DFT (PBE) run on trigonal Pb3S2Se (P-3m1), neutral S(Se) defect, pure-element reservoirs, 36-atom supercell (remark: doubtful: it includes the strain energy of another functional's geometry) finished: formation energy = -0.05 eV